First-principles data

According to optB86b-vdW on r2SCAN geometries, Os in solid solution in zirconium monocarbide in #225 (rich limits from the elemental reference phases or the onset of spontaneous vacancy formation, neglecting secondary compound phases) (remark: the same calculation in r2SCAN missed its lab check) has an equilibrium activation energy Q for diffusion via C vacancies in the Zr-rich limit, measured from its lowest-energy site of 4.18 eV and a C-rich equilibrium activation enthalpy of diffusion via V_C, with its most stable site as the zero of energy of 7.74 eV.